When Eu2Pt2O7 pyrochlore is calculated with r2SCAN, the shear modulus is 89.1 GPa, the Young's modulus is 232 GPa, the Poisson ratio is 0.30, the density is 9.79 g/cm³, the hydrostatic bulk modulus is 195 GPa and the universal anisotropy index is 0.06.